We ran r2SCAN+rVV10 on BeCu2GeSe2S2 in C2, no. 5 and found that its energy of mixing from BeCu2GeS4 and BeCu2GeSe4 in the I-42m structure is 3.574 meV/atom.